* Hg2Pd2O7 (Fd-3m): DFT-r2SCAN modulus of rigidity (G) 73 GPa, Young modulus 192 GPa
* ordered Sr0.5Ca0.5I2 (P2/c): DFT-HSE06 theoretical bandgap energy 4.84 eV
* Hf7SnO16 (P1): DFT-r2SCAN total magnetic moment per atom 0.00 Bohr magnetons per atom
* CsLaY2F10(101) slab (I4/mmm): r2SCAN+rVV10 ionization potential (semilocal DFT) 8.73 eV, EA (semi-local DFT) 1.47 eV
* lithium scandate (LiScO2) (R-3m), (10-14) surface: DFT-r2SCAN γ_surf 0.96 J m-2
* ScTi3Ni3Pt9 (P4/mmm): DFT-r2SCAN mass per unit volume 15.31 g cm⁻³, E_coh 6.11 eV per atom, density of states at the Fermi energy 0.322 per eV per atom
* Hf15SnO10N14 (P1): DFT-r2SCAN total magnetic moment per atom 0.00 Bohr magnetons per atom
* Sc4Co2GaGe(100) slab (P4/mmm): DFT-r2SCAN (remark: on the Sc2CoGa side of (100), next to Co and Sc) final-state energy for CH4 dissociation onto adjacent sites (r2SCAN) -1.16 eV